Calculated properties

| Formula | Symmetry | System | Method | Remark | Result | experimental value |
|---|---|---|---|---|---|---|
| Cs2Na2SeTe | P4mm | - | LAK | - | volume 38 Å³/atom | - |
| B₃NP₂ | Imm2 | - | GGA-PBEsol | doubtful | mean electronic relative permittivity 8.636; mean lattice thermal conductivity at 300 K 123.2 W/(m K); mean lattice thermal conductivity at 300 K with a single isotope of each element 129.9 W/(m K); long-wavelength refractive index (mean over directions) 2.939 | - |
| CuH₃Sr | Cmc2₁ | at a pressure of 10 GPa | r2SCAN meta-GGA | - | volume 10 Å³/atom | - |
| NiPdSi₄ | P4/mmm | - | GGA-PBEsol | doubtful: the cell and its end members may not have kept one structure | energy of mixing from NiSi2 and PdSi2 in the Fm-3m structure 13.47 meV/atom | - |
| Al₂BP₃ | I4̄m2 | +6.75% [001]/[110] shear strain | GLLB-SC | - | calculated band gap 1.3 eV | - |
| Hf3ScP4 | P3m1 | - | TM | - | formation energy -1.4 eV/atom | - |
| antifluorite CMg₂ | - | +0.75% biaxial strain parallel to (110) | HSE06 hybrid DFT | - | calculated band gap 1.4 eV | - |
| Mg4HgO5 | I4/m | - | LAK | - | formation energy -2.3 eV/atom | - |
| AgCdKS₂ | P2/c | - | r2SCAN meta-GGA | - | mean electron effective mass 0.47 m_e | - |
| CuCNO | P63mc | - | HSE06 hybrid DFT | - | calculated band gap 3.3 eV | - |
| AlInK₂Te₄ | I4̄2m | - | GGA-PBEsol | - | calculated band gap 1.2 eV | - |
| TiNb2Mo3 | Cmm2 | +2.4% biaxial strain in the (100) plane | MACE-MPA-0 (machine-learned potential) | without LO-TO splitting | highest zone-center phonon frequency 208 cm-1 | - |
| LaO₃Y | R3̄ | - | r2SCAN meta-GGA | - | static dielectric constant 19 | LaO3Y (Pnma): static permittivity 29 (film, La2O3 and Y2O3 combined 1:1) |
| InMgOY₂ | P4/mmm | - | GGA-PBEsol | - | density of states within about 0.4 eV of the Fermi level 0.543 states/eV per atom; highest zone-centre vibration of the computed cell 373.9 cm⁻¹ | - |
| CaC2-type BaO₂ | - | uniaxial [001] strain of +1.5% | revPBE0 | - | calculated smallest direct gap 4.730 eV | - |
| Pd9InSb2 | P-3m1 | +6.75% shear strain between [0001] and [1-100] | SevenNet-0 (machine-learned potential) | without LO-TO splitting | highest zone-center phonon frequency 178 cm-1 | - |